| formula | space group | method | low-frequency dielectric constant |
|---|---|---|---|
| monoclinic GaC4N2H4Cl3 | C2/c | r²SCAN and r²SCAN+rVV10 | 4.6 |